DFT (PBE) predicts that NbRu3O8 (space group Cmmm) (+2% biaxial strain in the (100) plane) has a V/N of 11.3 Å³/atom.
rev-vdW-DF2 gives N3 Ti1 V1 Zr1 (space group P-3m1) (P-3m1 ordering, 0% unlike pairs) (remark: doubtful: it includes the strain energy of another functional's geometry) a formation enthalpy of -1.67 eV per atom.